Calculated properties

DFT (PBEsol) run on CsCl-type CsBr, biaxially strained by +1.2% in the (110) plane finished: static dielectric constant = 8.3; vs lab value: unstrained CsBr (B2, Pm-3m): static permittivity 6.5 (at 0.97 MHz)
DFT (PBEsol) run on ScGaGeSiO7 (space group #1), biaxially strained by -3% in the (001) plane finished: static dielectric constant = 11.9